First-principles data

Task: estimate the transition-state theory on CCSD(T)//PBE0-D3(BJ) result for the gas-phase reaction GaH2(SiH3) → GaH + SiH4 (remark: not checked against measurements).
Answer: log10 k_uni (s⁻¹) in the high-pressure limit at 300 °C -1.2 and log10 k_uni (s⁻¹) in the high-pressure limit at 400 °C 0.8

Task: estimate the transition-state theory on PBE0-D3(BJ) result for the gas-phase reaction AlMe2Et → AlHMe2 + C2H4 (remark: not checked against measurements; the saddle lies below the separated products).
Answer: log10 k_uni (s⁻¹) in the high-pressure limit at 200 °C -2.0, log10 k_uni (s⁻¹) in the high-pressure limit at 300 °C 0.5 and log10 k_uni (s⁻¹) in the high-pressure limit at 400 °C 2.3

Q: What does transition-state theory on PBE0-D3(BJ) give for the gas-phase reaction InMe2(NiPr2) → InHMe2 + iPrN=CMe2 (remark: not checked against measurements)?
A: The log10 k_uni (s⁻¹) in the high-pressure limit at 200 °C is 0.0 and the log10 k_uni (s⁻¹) in the high-pressure limit at 300 °C is 2.4.